crystal & symmetry & method & result \\
\hline
tetragonal MoFeNiPt & I-4m2 & r2SCAN meta-GGA & partial DOS of Mo 4d states at EF per eV and Mo atom 1.17; partial DOS of Fe 3d states at EF per eV and Fe atom 0.55; partial DOS of Ni 3d states at EF per eV and Ni atom 0.62; partial DOS of Pt 5d states at EF per eV and Pt atom 0.30 \\
cubic RuIrGa₂ & Fm-3m & r2SCAN meta-GGA & partial DOS of Ru 4d states at EF per eV and Ru atom 0.45; partial DOS of Ir 5d states at EF per eV and Ir atom 0.22; partial DOS of Ga 4s states at EF per eV and Ga atom 0.025; partial DOS of Ga 4p states at EF per eV and Ga atom 0.094 \\
tetragonal Ni₅GaBi & P4/mmm & r2SCAN meta-GGA & partial DOS of Ni 3d states at EF per eV and Ni atom 0.57; partial DOS of Ga 4s states at EF per eV and Ga atom 0.023; partial DOS of Ga 4p states at EF per eV and Ga atom 0.19; partial DOS of Bi 6s states at EF per eV and Bi atom 0.028; partial DOS of Bi 6p states at EF per eV and Bi atom 0.23 \\
orthorhombic TiTa₂Ir₃ & Cmmm & r2SCAN meta-GGA & partial DOS of Ti 3d states at EF per eV and Ti atom 1.11; partial DOS of Ta 5d states at EF per eV and Ta atom 0.70; partial DOS of Ir 5d states at EF per eV and Ir atom 0.32 \\
tetragonal Y₄ScMg & P4/mmm & r2SCAN meta-GGA & partial DOS of Y 4d states at EF per eV and Y atom 0.91; partial DOS of Sc 3d states at EF per eV and Sc atom 0.89 \\
Ni4Si & I4/m & r2SCAN meta-GGA & partial DOS of Ni 3d states at EF per eV and Ni atom 0.96; partial DOS of Si 3p states at EF per eV and Si atom 0.25 \\
Sc2Mg3Cu2 & Cmmm & r2SCAN meta-GGA & partial DOS of Sc 3d states at EF per eV and Sc atom 1.12; partial DOS of Cu 3d states at EF per eV and Cu atom 0.070 \\
tetragonal TiV₂Au & P4₂/mmc & r2SCAN meta-GGA & partial DOS of Ti 3d states at EF per eV and Ti atom 0.84; partial DOS of V 3d states at EF per eV and V atom 1.20; partial DOS of Au 5d states at EF per eV and Au atom 0.14 \\
tetragonal HoCoC & P4₂/mmc & r2SCAN meta-GGA & partial DOS of Ho 5d states at EF per eV and Ho atom 0.083; partial DOS of Co 3d states at EF per eV and Co atom 0.56; partial DOS of C 2p states at EF per eV and C atom 0.088 \\
trigonal CaSc₂S₃ & P-3m1 & r2SCAN meta-GGA & partial DOS of Ca 3d states at EF per eV and Ca atom 0.089; partial DOS of Sc 3d states at EF per eV and Sc atom 0.84; partial DOS of S 3p states at EF per eV and S atom 0.031 \\
BaSr2Ag2 & P4/mbm & r2SCAN meta-GGA & partial DOS of Ba 5d states at EF per eV and Ba atom 0.87; partial DOS of Sr 4d states at EF per eV and Sr atom 0.46; partial DOS of Ag 4d states at EF per eV and Ag atom 0.019 \\
orthorhombic Ru₃AlGe₂ & Cmmm & r2SCAN meta-GGA & partial DOS of Ru 4d states at EF per eV and Ru atom 0.34; partial DOS of Al 3p states at EF per eV and Al atom 0.092; partial DOS of Ge 4s states at EF per eV and Ge atom 0.062; partial DOS of Ge 4p states at EF per eV and Ge atom 0.097 \\
cubic HoIn & Pm-3m & r2SCAN meta-GGA & partial DOS of Ho 5d states at EF per eV and Ho atom 0.63; partial DOS of In 5s states at EF per eV and In atom 0.054; partial DOS of In 5p states at EF per eV and In atom 0.18 \\
monoclinic Sr₃PtI₃ & P2₁/m & r2SCAN+rVV10 & partial DOS of Sr 4d states at EF per eV and Sr atom 0.45; partial DOS of Pt 5d states at EF per eV and Pt atom 0.029; partial DOS of I 5p states at EF per eV and I atom 0.053 \\
orthorhombic Zr₂Ti₂In₃ & Cmmm & r2SCAN meta-GGA & partial DOS of Zr 4d states at EF per eV and Zr atom 0.82; partial DOS of Ti 3d states at EF per eV and Ti atom 0.62; partial DOS of In 5s states at EF per eV and In atom 0.009; partial DOS of In 5p states at EF per eV and In atom 0.14 \\
VMnIr6 & P4/mmm & r2SCAN meta-GGA & partial DOS of V 3d states at EF per eV and V atom 0.56; partial DOS of Mn 3d states at EF per eV and Mn atom 0.60; partial DOS of Ir 5d states at EF per eV and Ir atom 0.71 \\
orthorhombic HfZr₂RhAu₂Al₃ & Amm2 & r2SCAN meta-GGA & partial DOS of Hf 5d states at EF per eV and Hf atom 0.69; partial DOS of Zr 4d states at EF per eV and Zr atom 0.73; partial DOS of Rh 4d states at EF per eV and Rh atom 0.27; partial DOS of Au 5d states at EF per eV and Au atom 0.11; partial DOS of Al 3p states at EF per eV and Al atom 0.25 \\
cubic TiCr₂Mn & F-43m & r2SCAN meta-GGA & partial DOS of Ti 3d states at EF per eV and Ti atom 1.21; partial DOS of Cr 3d states at EF per eV and Cr atom 0.45; partial DOS of Mn 3d states at EF per eV and Mn atom 0.63 \\
Hf2Zr6Co3Au & C222 & r2SCAN meta-GGA & partial DOS of Hf 5d states at EF per eV and Hf atom 0.94; partial DOS of Zr 4d states at EF per eV and Zr atom 1.09; partial DOS of Co 3d states at EF per eV and Co atom 0.69; partial DOS of Au 5d states at EF per eV and Au atom 0.11 \\
orthorhombic HfZrV₄ & F222 & r2SCAN meta-GGA & partial DOS of Hf 5d states at EF per eV and Hf atom 1.06; partial DOS of Zr 4d states at EF per eV and Zr atom 0.97; partial DOS of V 3d states at EF per eV and V atom 0.91 \\
cubic ScNbRu₂ & Fm-3m & r2SCAN meta-GGA & partial DOS of Sc 3d states at EF per eV and Sc atom 0.064; partial DOS of Nb 4d states at EF per eV and Nb atom 0.14; partial DOS of Ru 4d states at EF per eV and Ru atom 0.11 \\
orthorhombic Y₃Ir₂PtIn₂Sn & Amm2 & r2SCAN meta-GGA & partial DOS of Sn 5p states at EF per eV and Sn atom 0.63 \\
tetragonal ZrCo₄Zn₈ & I4/mmm & r2SCAN meta-GGA & partial DOS of Zr 4d states at EF per eV and Zr atom 1.49; partial DOS of Co 3d states at EF per eV and Co atom 0.65; partial DOS of Zn 3d states at EF per eV and Zn atom 0.013 \\
CaAu12In6 & R-3 & r2SCAN meta-GGA & partial DOS of Ca 3d states at EF per eV and Ca atom 0.23; partial DOS of Au 5d states at EF per eV and Au atom 0.072; partial DOS of In 5s states at EF per eV and In atom 0.13; partial DOS of In 5p states at EF per eV and In atom 0.35 \\
Ag6Zn6Sn & Immm & r2SCAN meta-GGA & partial DOS of Ag 4d states at EF per eV and Ag atom 0.034; partial DOS of Zn 3d states at EF per eV and Zn atom 0.005; partial DOS of Sn 5s states at EF per eV and Sn atom 0.088; partial DOS of Sn 5p states at EF per eV and Sn atom 0.40 \\
tetragonal FeAl₅ & I4/mcm & r2SCAN meta-GGA & partial DOS of Fe 3d states at EF per eV and Fe atom 0.64; partial DOS of Al 3p states at EF per eV and Al atom 0.20 \\
monoclinic La₂MnSi₂ & C2/m & r2SCAN meta-GGA & partial DOS of La 5d states at EF per eV and La atom 0.11; partial DOS of La 4f states at EF per eV and La atom 0.012; partial DOS of Mn 3d states at EF per eV and Mn atom 0.091; partial DOS of Si 3p states at EF per eV and Si atom 0.050 \\
NiRhGa2 & P4/mmm & r2SCAN meta-GGA & partial DOS of Ni 3d states at EF per eV and Ni atom 0.40; partial DOS of Rh 4d states at EF per eV and Rh atom 0.44; partial DOS of Ga 4s states at EF per eV and Ga atom 0.028; partial DOS of Ga 4p states at EF per eV and Ga atom 0.20 \\
rhombohedral SrCa₂Pd₆Pt₃ & R-3m & r2SCAN meta-GGA & partial DOS of Sr 4d states at EF per eV and Sr atom 0.22; partial DOS of Ca 3d states at EF per eV and Ca atom 0.11; partial DOS of Pd 4d states at EF per eV and Pd atom 0.71; partial DOS of Pt 5d states at EF per eV and Pt atom 0.79 \\
cubic Mn₅GaSe₈ & F-43m & r2SCAN meta-GGA & partial DOS of Mn 3d states at EF per eV and Mn atom 0.27; partial DOS of Ga 4s states at EF per eV and Ga atom 0.018; partial DOS of Ga 4p states at EF per eV and Ga atom 0.028; partial DOS of Se 4p states at EF per eV and Se atom 0.36 \\
tetragonal V₂Pd₉Sn & P4/mmm & r2SCAN meta-GGA & partial DOS of V 3d states at EF per eV and V atom 1.00; partial DOS of Pd 4d states at EF per eV and Pd atom 0.21; partial DOS of Sn 5s states at EF per eV and Sn atom 0.038; partial DOS of Sn 5p states at EF per eV and Sn atom 0.26 \\
monoclinic SrAu₄Zn & C2/m & r2SCAN meta-GGA & partial DOS of Sr 4d states at EF per eV and Sr atom 0.39; partial DOS of Au 5d states at EF per eV and Au atom 0.066; partial DOS of Zn 3d states at EF per eV and Zn atom 0.006 \\